Calculated properties

Task: estimate the LDA result for TaNbS$_5$ in C2, No. 5 (remark: doubtful: it includes the strain energy of another functional's geometry).
Answer: energy of mixing from Ta2S5 and Nb2S5 in the C2/c structure -1.280 meV/atom